{"formula": "amorphous HfO2 with 6.7 OH per nm², carrying the product of O-H* + RuCpEt(CO)2 → O-RuEt(CO)2* + CpH", "case": "reaction RuEt(CO)2* + H2 → RuH(CO)2* + C2H6, in-plane cell area 1.19 nm², pressure of the gas 10 Pa", "xc": "transition-state theory on rev-vdW-DF2//r2SCAN+rVV10", "remark": "not checked against measurements; one patch of a glass that a learned potential made; the precursor's own reaction is doubtful", "log10 of the site-normalised net rate (s⁻¹) at 150 °C, parallel reactions not considered": -3.6, "log10 of the site-normalised net rate (s⁻¹) at 250 °C, parallel reactions not considered": -2.3, "log10 of the site-normalised net rate (s⁻¹) at 350 °C, parallel reactions not considered": -1.5, "log10 of the site-normalised net rate (s⁻¹) at 450 °C, parallel reactions not considered": -0.9}
{"formula": "pristine TiN(100)", "case": "reaction RuCpEt(CO)2 → Ru(C5H5)(CO)2* + Et* (RuCpEt(CO)2 = dicarbonyl(cyclopentadienyl)(ethyl)ruthenium) at a full inhibitor layer of aniline (bound by aniline → C6H6N* + ½ H2; 4.5 per nm²), less one molecule per cell,, in-plane cell area 1.78 nm², pressure of the gas 10 Pa", "xc": "transition-state theory on rev-vdW-DF2//r2SCAN+rVV10", "remark": "not checked against measurements; the product can fall back, so it assumes a further step that takes 1 s; with estimated vibrations", "log10 of the site-normalised net rate (s⁻¹) at 150 °C, parallel reactions not considered": -20.7, "log10 of the site-normalised net rate (s⁻¹) at 250 °C, parallel reactions not considered": -19.6, "log10 of the site-normalised net rate (s⁻¹) at 350 °C, parallel reactions not considered": -18.8}
{"formula": "bare Cu(111) surface", "case": "reaction Ru(tmm)(CO)3 → Ru(tmm)(CO)2* + CO* (Ru(tmm)(CO)3 = tricarbonyl(trimethylenemethane)ruthenium), in-plane cell area 0.88 nm², pressure of the gas 10 Pa", "xc": "transition-state theory on r2SCAN+rVV10", "remark": "this method missed its lab check on sticking probabilities; a lower, reacted state exists; an approximate top, which may be no true saddle; the product can fall back, so it assumes a further step that takes 1 s", "log10 of the site-normalised net rate (s⁻¹) at 150 °C, parallel reactions not considered": 4.2, "log10 of the site-normalised net rate (s⁻¹) at 250 °C, parallel reactions not considered": 2.7, "log10 of the site-normalised net rate (s⁻¹) at 350 °C, parallel reactions not considered": 0.2, "log10 of the site-normalised net rate (s⁻¹) at 450 °C, parallel reactions not considered": -1.6}
{"formula": "bare W(110) surface", "case": "reaction HfCp2Me2 → Hf(C5H5)2Me* + Me* (HfCp2Me2 = bis(cyclopentadienyl)dimethylhafnium) at a full inhibitor layer of aniline (bound by aniline → C6H6N* + ½ H2; 2.7 per nm²), less one molecule per cell,, in-plane cell area 1.48 nm², pressure of the gas 10 Pa", "xc": "transition-state theory on rev-vdW-DF2//r2SCAN+rVV10", "remark": "not checked against measurements; a lower path may exist; the product can fall back, so it assumes a further step that takes 1 s; with estimated vibrations", "log10 of the site-normalised net rate (s⁻¹) at 150 °C, parallel reactions not considered": -6.4, "log10 of the site-normalised net rate (s⁻¹) at 250 °C, parallel reactions not considered": -8.3, "log10 of the site-normalised net rate (s⁻¹) at 350 °C, parallel reactions not considered": -9.6}
{"formula": "a-SiO2 with an OH site density of 4.1 sites/nm²", "case": "reaction C4H11O2Si* + H2 → C4H12O2Si + H* at a full inhibitor layer of butyltrihydroxysilane (bound by Si(nBu)(OH)3 + H* → SiC4H11O2* + H2O; 2.8 per nm²), in-plane cell area 1.45 nm², pressure of the gas 10 Pa", "xc": "transition-state theory on optB88-vdW//r2SCAN+rVV10", "remark": "r2SCAN+rVV10 missed its lab check on layers' densities and losses; one patch of a glass that a learned potential made; the slab has a lower form", "log10 of the site-normalised net rate (s⁻¹) at 150 °C, parallel reactions not considered": -28.1, "log10 of the site-normalised net rate (s⁻¹) at 250 °C, parallel reactions not considered": -22.2, "log10 of the site-normalised net rate (s⁻¹) at 350 °C, parallel reactions not considered": -18.2, "log10 of the site-normalised net rate (s⁻¹) at 450 °C, parallel reactions not considered": -15.3}
{"formula": "bare Ru(0001) surface", "case": "reaction Ru(EtCp)2 → C14H17Ru* + H* (by C-H scission; Ru(EtCp)2 = bis(ethylcyclopentadienyl)ruthenium) at a full inhibitor layer of butylsilane (bound by SiH3(nBu) → SiC4H10* + H2; 6.3 per nm²), less one molecule per cell,, in-plane cell area 1.57 nm², pressure of the gas 10 Pa", "xc": "transition-state theory on rev-vdW-DF2//r2SCAN+rVV10", "remark": "not checked against measurements; from a constrained structure, not a true saddle; the final products' energy is unknown; the reference layer relaxed to a lower form; with estimated vibrations", "log10 of the site-normalised net rate (s⁻¹) at 150 °C, parallel reactions not considered": -51.3, "log10 of the site-normalised net rate (s⁻¹) at 250 °C, parallel reactions not considered": -41.8, "log10 of the site-normalised net rate (s⁻¹) at 350 °C, parallel reactions not considered": -35.3}